First-principles data

H_i near the a-Al₂O₃/a-SiO₂ interface (4.3 Å from interface 2 in a-SiO₂, bonded to 1 O for q = +1 and to 1 Si for q = -1) was studied in HISS (remark: one site in one model; its depth differs with its charge; the same calculation in HSE06 missed its lab check), where its ε(+1/-1) − E_VBM, a-Al₂O₃ equals 4.83 eV.

Within rev-vdW-DF2, an ordered monolayer of the carboxylic acid C13H26O2 (R-COOH → RCOO* + H*, R = dodecyl, H* on a surface anion) on bare tetragonal SrTiO3(001), SrO-ended (surface density 3.3 molecules per nm², 1 in each cell) (remark: this kind of calculation missed its lab check) is found to have a d_SAM (top uncoated-surface atom to top adsorbate atom, excl. H) of 11.0 Å.

near-interface V_O, amorphous SiO₂ on 1L MoS₂ (at a depth of 3.5 Å in amorphous SiO₂ from interface 2, 2-fold coordinated by Si) was studied in HSE06+D3(BJ) (remark: one site in one model; includes a wider rearrangement of the stack; not converged with the cell's size; this method missed its lab check; includes rebonding), where its ΔQ = (Σ mi ΔR_i²)^½ between charge states +2 and 0 equals 18.2 amu^½ Å.

The reaction Hf-O + NH3 → Hf-NH2 + H-O of one molecule with one Hf-O bond in La₂Hf₂O₇ glass (for cleavage of one typical Hf–O bond of length 2.02 Å, Hf center bound to 6 O, departing O bound to 2 Hf and 1 La, angles at O of 104° and 138° to the bond) was studied in PBE0-D3(BJ) on r²SCAN+rVV10 geometries (remark: barely checked against measurements; a learned potential made the glass; other bonds change too; probably about 0.2 eV too low, to judge by coupled cluster on molecules; the search is unsure in glasses with a metal; the attacked bond doesn't fully break), where its ETS (vs. free gas + empty glass) equals 2.15 eV.

In at the C position (In_C) in ZrC (Fm-3m, #225) was studied in optB86b-vdW on r²SCAN geometries (remark: not checked against measurements), where its solution energy of In relative to bulk In and diamond equals 5.57 eV.

Within r²SCAN+rVV10, a C atom (in C4H12NSi; bonded to 3 H and C; one of 2 alike) of the adsorbed product of the step O-H* + SiH2(NEt2)2 → O-SiH2(NEt2)* + HNEt2 on hydroxylated monoclinic HfO2(-111), with 2.3 terminal OH, 2.3 bridging OH and 2.3 H2O per nm² (coverage 0.76 per nm²) (remark: the product may have lower forms) is found to have a length of the C–H bond of 1.09 Å, a d(C–C) of 1.53 Å and a perpendicular height above the outermost heavy atom of the adsorbate-free substrate of 2.7 Å.

Within HSE, H interstitial near Si₃N₄ on both polar faces of GaN (Ga-face (0001) GaN/amorphous Si₃N₄ interface 1, 2.7 Å on the a-Si₃N₄ side, bonded to 1 N in charge state +2, to 1 Si in charge state -1) (remark: one site in one model; the defect moves or rebonds away from this site) is found to have a net spin moment, q = +2 of 1 Bohr magnetons, a H–N bond length, the shortest bond of the H atom, in charge state +2 of 1.018 Å, an IAO charge of the H atom, charge state +2 of 0.29 e and a largest atomic Hirshfeld spin population, on N, charge state +2 of 0.51 Bohr magnetons.

Within PBEsol on HSE06 geometries, the Y-N pair (Y_Hf–N_O) in ordered Hf₀.₅Zr₀.₅O₂ (Pc, #7) (polar orthorhombic phase, Hf and Zr in alternate (001) planes, charge +3, spin 1/2, on the O site with 2 Hf and 1 Zr at a mean 2.11 Å, about C1 symmetry, nucleus: Y with 7 O at 2.09 to 2.77 Å and 1 N at 2.34 Å, part of the defect, 2.34 Å from the atom with the most spin) is found to have a N↑ − N↓ in the atom's Voronoi cell of 0.025 electrons.

Within HSE06-D3(BJ)//r²SCAN+rVV10 with a ωB97M-V cluster correction, the reaction Si-O-H* + Ti(OMe)4 → Si-O-Ti(OMe)3* + MeOH (next cycle's ligand exchange; following O-H* + SiCl4 → O-SiCl3* + HCl and then O-SiCl3* + H2O → O-SiCl2(OH)* + HCl and then O-SiCl2(OH)* + H2O → O-SiCl(OH)2* + HCl and then O-SiCl(OH)2* + H2O → O-Si(OH)3* + HCl; the grafted Si is bonded to one O of the surface) on α-cristobalite SiO₂(101) surface with 4.9 single silanol groups/nm² (calculated in a cell of 1.63 square nanometers) (remark: not checked against measurements) is found to have a binding energy of the reactant to the surface (negative if bound) of -1.19 eV, an overall reaction energy ΔE (isolated reactants → isolated products) of -0.69 eV, a reaction energy from isolated reactants to adsorbed products (before desorption) of -1.44 eV and a desorption energy of the gas-phase product of 0.75 eV.

V_Si + 3 H near the Si₄O₅N₂/Si(001) interface (1.0 Å deep in Si, measured from interface 1) was studied in r²SCAN (remark: one site in one model; this method missed its lab check), where its O-H bond length, charge state +1 equals 0.979 Å, its harmonic ν(O-H) at charge state +1 equals 3391 1/cm, its O-H stretching-mode wavenumber including anharmonicity, charge state +1 equals 3079 1/cm, its harmonic O-D stretching-mode wavenumber in the +1 charge state equals 2469 1/cm and its anharmonic ν(O-D), q = +1 equals 2305 1/cm.

Within r²SCAN+rVV10, the reaction Hf-N + H2 → Hf-H + H-N of one molecule with one Hf-N bond in Hf₂Si₂O₅N₂ glass (at one 2.05 Å bond picked for a low transition state, with the attacked Hf bonded to 4 O and 1 N, and the leaving N to 1 Si and 2 Hf at angles of 99° and 122° to the bond, in the product) (remark: a learned potential made the glass; other bonds change too; the attacked bond doesn't fully break) is found to have a net atomic charge on the attacked Hf (Bader) of 2.56 e, a QTAIM charge of the leaving N atom of -1.81 e, a q_Bader(attacking H of the molecule) of -0.53 e and a q_Bader(transferred H) of 0.41 e.

The Te recoil in Sb₂Te₃ (tetradymite structure, site with 6 Sb neighbours, 140 atoms, T = 0 K, r2SCAN+rVV10 lattice, knock-on along [-0.35 1 -0.65 0.03] at 36° to the closest bond direction, path passing 0.9 Å from the Te atom 4.2 Å ahead, one run, E_PKA = 10.9 eV) was studied in r²SCAN (remark: not checked against measurements), where its excess potential energy ΔE_pot over the pristine lattice at the trajectory's highest-energy snapshot equals 7.74 eV.

A surface Ga atom (bonded to 4 N, and to Al of the adsorbate; 1.1 Å below the adsorbate-free surface's top heavy atom) beside reacted AlMe3 (split into CH3Al (on Ga and N) and 2 × CH3 (on Ga)) on pristine GaN (10-10) facet (areal coverage of 1.01 per square nanometer) was studied in r²SCAN ΔSCF on r²SCAN+rVV10 geometries (remark: its lab check passed, but had no case like this; other products may be lower), where its XPS chemical shift of Ga 2p3/2 from the substrate component equals 0.22 eV, its initial-state component of the Ga 2p3/2 binding energy shift with respect to the substrate line equals 0.25 eV and its final-state contribution to the Ga 2p3/2 core-level shift relative to the substrate peak equals -0.03 eV.

Within r²SCAN ΔSCF on r²SCAN+rVV10 geometries, an F atom (bonded to C; one of 3 alike) of intact adsorbed CF4 on pristine (0001) facet of β-phase Si₃N₄ (areal coverage of 0.67 per square nanometer) (remark: not checked against measurements; the surface is metastable, as it has a lower form; at best metastable, as a reacted form is lower; less sure, as electrons probably drifted into a level that the hole pulls down) is found to have a F 1s core-electron binding energy shift (ΔCEBE) relative to F bound to C in an isolated CF₄ molecule of 0.41 eV and a final-state relaxation contribution to the F 1s chemical shift from fluorine bonded to carbon in the free CF₄ molecule of -1.18 eV.

Within GGA-PBEsol, Pd on a lattice site (Pd_Fe) in bcc Fe (remark: the same calculation in RPBE missed its lab check) is found to have a triply degenerate eigenvalue of the elastic dipole tensor (> 0 for dilatation of the crystal) of 9.0 eV.

The 11 non-hydroxyl O atoms (those within 4 Å of the defect) at interstitial H (charge -1; as a hydroxyl; nearest metals Zn at 2.2 Å, Zn at 2.5 Å, Zn at 2.6 Å, In at 2.8 Å and In at 2.9 Å) in amorphous In-Zn oxide (In:Zn = 1:2) was studied in r²SCAN (remark: not checked against measurements; a learned potential made the glass; it may ionize in a larger cell; metals trap two of the electrons, and in HSE06 such forms are almost never as stable as charge +1; without the cell's charged background, about 0.2 eV higher per unit of positive charge), where its initial-state ⟨EB(defect) − EB(no defect)⟩ for the O 1s level of the same atoms equals -0.10 eV.

Within r²SCAN+rVV10, the reaction Hf-O + CH3OH → Hf-OCH3 + H-O of one molecule with one Hf-O bond in HfSiO₄ glass (one typical site: 2.11 Å bond, attacked Hf with 6 O neighbors, leaving O with 1 Si and 2 Hf neighbors, angles to the bond 92° and 135°) (remark: barely checked against measurements; a learned potential made the glass; other bonds change too; probably about 0.2 eV too low, to judge by coupled cluster on molecules; the search is unsure in glasses with a metal; the attacked bond doesn't fully break) is found to have an ETS (vs. free gas + empty glass) of 1.36 eV and an activation energy relative to the molecule's lowest-energy state next to the bond of 1.11 eV.

Sn-doped monoclinic Hf₀.₅Zr₀.₅O₂ (P21/c) with 6.25% of cation sites substituted (in-plane lattice fixed to the polar phase's (111) plane at -2% biaxial strain, most stable orientation of this phase, one Hf₁₅Zr₁₅Sn₂O₆₄ special quasirandom structure) was studied in DFT-LDA (remark: not checked against measurements; the monoclinic phase is strongly distorted), where its energy referenced to the polar Pca21 film equals 10.6 meV per formula unit.

the reaction Si2Cl6* → 2 SiCl3* on Si-terminated PtSi(011) (axes b < a < c) precovered with 3.8 CH3 per nm² (1.58 nm² of surface per periodic cell) was studied in rev-vdW-DF2 (remark: this method missed its lab check on clean surfaces' barriers; the path may rise further; only an estimate, as no saddle converged; further bonds break past the saddle), where its intrinsic activation energy of the surface step, from the adsorbed reactant equals 0.49 eV and its transition-state energy referenced to the vapor-phase reactant equals -0.09 eV.

Within RPBE on r²SCAN geometries, an extra Zn atom in amorphous W50Si20N30 (relaxed from the largest voids, mean over sites) (remark: the same calculation in r2SCAN missed its lab check; a learned potential made the glass; other atoms move most in some hops; some hops end in hardly any well; the glass settled further at some sites; single hops understate the barrier to diffusion) is found to have a lowest single-hop migration barrier of 1.43 eV and a solution energy at the easiest hop's saddle against bulk Zn of 2.25 eV.

Within r²SCAN, the Zr-Mg pair (Zr_Al–Mg_Al) in α-Al₂O₃ (charge state 0) is found to have a Bader charge of one Al atom 2.9 Å from the defect center of 2.51 e, a Bader charge of one O atom 3.0 Å from the defect center of -1.65 e, a Bader charge of one O atom 3.1 Å from the defect center of -1.60 e, a Bader charge of one O atom 3.2 Å from the defect center of -1.65 e, a Bader charge of one O atom 3.3 Å from the defect center of -1.56 e and a ⟨q_Bader⟩ over 2 Al atoms at 3.6 Å from the defect centre of 2.51 e.

Within r²SCAN, the N-Ca pair (N_O–Ca_Zr) in baddeleyite (ZrO₂) (charge +1, at a 3-fold site of O, C1 symmetry, atom: the defect's N, with 1 O, 2 Zr and 1 Ca as neighbours) is found to have an on-site force constant along the stiffest axis (all other atoms fixed) of 58.1 eV/Å², a second-largest eigenvalue of the single-atom Hessian (all other atoms frozen) of 7.27 eV/Å² and a smallest eigenvalue of the on-site force-constant matrix with all other atoms held fixed of 6.05 eV/Å².

adsorbed N₂ on Rh(100) was studied in rev-vdW-DF2, where its ΔZPVE on adsorption equals 0.05 eV, its net Bader charge of the adsorbate equals -0.71 e, its ΔΦ_ads at an area of 1.16 nm² per adsorbate equals 0.07 eV and its harmonic ν_max of the adsorbate equals 1317 1/cm.

Nd/Al co-doped BaTiO₃ perovskite (1 Nd replacing Ba and 1 Al replacing Ti per 8 f.u.) (single SQS, relaxed to zero stress) was studied in GGA-PBEsol (remark: not checked against measurements), where its E − 0.875 E(perovskite BaTiO₃) − 0.125 E(perovskite NdAlO₃) equals 104.8 meV per formula unit.

Within RPBE on rescaled r²SCAN geometries, an I interstitial defect (Iᵢ) in TiSi (Pnma, #62) (kick-out configuration with I on the Si site, in equilibrium with 1 bar HI and 1 bar H₂, provided no compound precipitates) (remark: not checked against measurements; the lowest interstitial has a host atom off its site, which may take a high barrier to reach; in the undisturbed crystal it would dissolve less, bind to vacancies much more strongly and perhaps move faster; the small cell strains the interstitial, raising its energy) is found to have a base-10 logarithm of the solid solubility of iodine at 100 °C in atoms per matrix atom of -115.1, a base-10 logarithm of the solid solubility of iodine at 400 °C in atoms per matrix atom of -66.2 and a base-10 logarithm of the solid solubility of iodine at 800 °C in atoms per matrix atom of -43.4.

the reaction W((CH3)3CN)2(N(CH3)2)2* → W((CH3)3CN)2(CH3NCH2)(N(CH3)2)* + H* on Si-terminated tetragonal WSi2(112) was studied in harmonic transition-state theory on RPBE//rev-vdW-DF2, where its log10(k1/s⁻¹), forward step, T = 400 °C equals 0.1.

monoclinic HfO₂ (space group P21/c) in which lanthanum substitutes for 6.25% of the cations, filling one by one consecutive cation layers normal to b of the polar phase, and 1.56% of the oxygen sites are left empty to compensate (Hf₃₀La₂O₆₃ cell at its equilibrium lattice parameters) was studied in HSE06 on r²SCAN+rVV10 geometries (remark: not checked against measurements), where its energy referenced to the polar Pca21 structure equals -43.9 meV per formula unit.

the aqueous cleavage of the Ge-Si bond of GeH3-SiH3 (a cluster model of SiGe) by water (helped by H3PO4) (3 further explicit waters, etchant at 1 mol/L, direct path with no adduct) was studied in PBE0-D3(BJ)/SMD//B3LYP-D4 (remark: this method missed its lab check), where its reactant-complex free energy at 25 °C, referenced to the free reactants equals 26.2 kJ/mol, its ΔG‡ relative to separated reactants (Ge–O forming, Ge–Si breaking, 2 H transfers, 25 °C) equals 185.2 kJ/mol and its Gibbs energy ΔG of the post-reactive complex relative to the reactants at infinite separation (25 °C) equals 36.9 kJ/mol.

Within HSE06-D3(BJ)//r²SCAN+rVV10, the etch step (*Si)SiF3 + *Ge-F → *Si-*Ge + SiF4(g), where the two that stay were already bonded before the step (SiF4 leaving, with a neighbour's F; once the site has reacted with 2 F2) on F-covered Si₀.₅Ge₀.₅(100) surface (2×1, 1 F on each dimer atom) (1.22 nm² cell, at the silicon atom that initially has bonds of 1.56, 1.58 and 1.60 Å to fluorine and 2.33 Å to silicon and loses the 2.33 Å bond) (remark: its k-points omit Γ, so the gap may be too wide; one random arrangement of the alloy) is found to have a calculated Eg of the thin slab before reaction, surface states included of 2.07 eV, an E_HOMO (slab, before reaction, vs. vacuum) of -7.49 eV, an E_LUMO − E_vac of the slab before reaction of -5.42 eV and a calculated gap between the highest occupied and lowest unoccupied levels of the thin slab at the TS, including surface states of 2.01 eV.

Within TASK, Si on Ga's site with added H near the interface of Al2O3 on GaN(0001) (d = 3.5 Å into GaN, interface 1: Ga-polar GaN(0001)/Al₂O₃) (remark: one site in one model; one charge is only metastable; the passivant doesn't stay bonded at the defect; its depth differs with its charge; the same calculation in HSE06 missed its lab check) is found to have an Et − Ev (+2/+1), GaN of 3.60 eV.

Within HSE06 on r²SCAN geometries, a Ga atom (bonded to 4 O; 3.71 Å from the defect) at an O vacancy (charge +2; the missing O was bonded to 1 In, 1 Ga and 1 Zn; nearest metals Zn at 2.3 Å, In at 2.4 Å, Ga at 2.6 Å, In at 3.0 Å and In at 3.2 Å) in amorphous In-Ga-Zn oxide (In:Ga:Zn = 2:3:1) (remark: such values missed their lab check; a learned potential made the glass; includes a lasting rearrangement of the glass) is found to have a ⁷¹Ga C_Q of -11.5 MHz.

The Zr-B pair (Zr_Al–B_Al) in wurtzite AlN (P6₃mc, #186) (charge 0, spin 1/2, about C1 symmetry, nucleus: Zr with 5 N at 2.08 to 2.77 Å, part of the defect and with the most spin) was studied in r²SCAN on HSE06 geometries (remark: hardly checked against measurements for such a metal; the orbital term is left out, and may be large; the isotropic part lacks core polarization; in a test radical the isotropic part was over 25% off the all-electron value), where its ⁹¹Zr anisotropic hyperfine coupling constant b (A∥ = a + 2b) equals -12.7 MHz.